Computed values

crystal	case	functional	remark	C<sub>Q</sub>(⁷³Ge) [MHz]	site spin magnetisation (Voronoi-cell integration) [electrons]
hexagonal GeO<sub>2</sub>	H-Hf pair (H<sub>i</sub>–Hf<sub>Ge</sub>), charge 0, spin 1/2, about C1 symmetry, nucleus: Ge with 4 O at 1.76 to 2.18 Å, with the most spin	PBEsol on HSE06 geometries	this charge is never the stable one	19.8	0.364